r2SCAN+rVV10 run on (0001)-oriented wurtzite-phase ZnO, surface-hydroxylated to 5.6 bridging OH groups/nm², surface Zn atom (bonded to 4 O; 1.3 Å below the adsorbate-free surface's top heavy atom; one of 2 alike) beside intact adsorbed EtOH, 0.92 nm⁻² coverage (remark: the slab has an unscreened polarization field; at best metastable, as a reacted form is lower; a bond of the surface opens) finished: distance from Zn to its nearest bonded O neighbour = 1.97 angstrom, max. Zn-O bond distance = 2.04 angstrom
r2SCAN+rVV10 run on bare amorphous InGaZnO4, surface Zn atom (bonded to 4 O; 1.6 Å below the adsorbate-free surface's top heavy atom) beside reacted Ta(NMe2)5 (split into C8H24N4Ta (on Ga and O) and C2H6N (on Ga)), coverage 0.86 per nm² (remark: one small patch, and a learned potential made the glass; other products may be lower) finished: distance from Zn to its nearest bonded O neighbour = 1.92 angstrom, max. Zn-O bond distance = 2.05 angstrom